When the fifth transition state in the aqueous cleavage of the Si-Si bond of SiF3-Si(SiH3)(GeH3)2 (a cluster model of SiGe) by HF2⁻ (3 further explicit waters, etchant at 1 mol/L, associative path; at this point: 2 H transfers) is calculated with ωB97M-V/SMD//B3LYP-D4, the intrinsic atomic orbital charge on the central Si is 2.02 e and the intrinsic atomic orbital charge on the leaving Si is -0.37 e.
We ran ωB97M-V/SMD//B3LYP-D4 on the third transition state in the aqueous cleavage of the Si-Si bond of Si(OH)-Si at a corner of a ten-atom cage cut from silicon and capped with H, as on a (111) face (a cluster model of silicon) by NH2O⁻ (3 further explicit waters, etchant at 1 mol/L, associative path; at this point: H transfer) and found that its intrinsic atomic orbital charge on the central Si is 1.06 e and its intrinsic atomic orbital charge on the leaving Si is -0.12 e.
We ran ωB97M-V/SMD//B3LYP-D4 on the second intermediate on the aqueous OH⁻ pathway for breaking the Si-Si bond of the Si(OH)3-SiH(SiH3)2 silicon cluster (3 further explicit waters, etchant at 1 mol/L, associative path; at this point: with the bond broken and a new group on the center) and found that its intrinsic atomic orbital charge on the central Si is 1.93 e and its intrinsic atomic orbital charge on the leaving Si is -0.43 e.
When the second intermediate in the aqueous cleavage of the Si-Si bond of Si(OH)3-SiH2SiH3 (a cluster model of silicon) by water (3 further explicit waters, in pure water, associative path; at this point: with the bond broken and a new group on the center) is calculated with ωB97M-V/SMD//B3LYP-D4, the intrinsic atomic orbital charge on the central Si is 1.96 e and the intrinsic atomic orbital charge on the leaving Si is -0.31 e.
When the third transition state in the aqueous cleavage of the Si-Si bond of SiF-Si at a corner of a ten-atom cage cut from silicon and capped with H, as on a (111) face (a cluster model of silicon) by NH2O⁻ (3 further explicit waters, etchant at 1 mol/L, associative path; at this point: H transfer) is calculated with ωB97M-V/SMD//B3LYP-D4, the intrinsic atomic orbital charge on the central Si is 1.13 e and the intrinsic atomic orbital charge on the leaving Si is -0.14 e.
We ran ωB97M-V/SMD//B3LYP-D4 on the third intermediate in the aqueous cleavage of the Si-Si bond of SiF3-SiH3 (a cluster model of silicon) by F⁻ with NH4⁺ (3 further explicit waters, etchant at 1 mol/L, its parts already together, associative path; at this point: with the bond broken and a new group on the center) and found that its intrinsic atomic orbital charge on the central Si is 2.08 e, its intrinsic atomic orbital charge on the leaving Si is -0.24 e and its Si-O Wiberg bond order (new bond) is 0.59.
When the third activated complex of the reaction in which an aqueous NH2O⁻ ion breaks the silicon–germanium bond of the SiGe model compound SiH2(OH)-GeH3 (3 further explicit waters, etchant at 1 mol/L, associative path; at this point: H transfer) is calculated with ωB97M-V/SMD//B3LYP-D4, the intrinsic atomic orbital charge on the central Si is 1.34 e and the intrinsic atomic orbital charge on the leaving Ge is -0.10 e.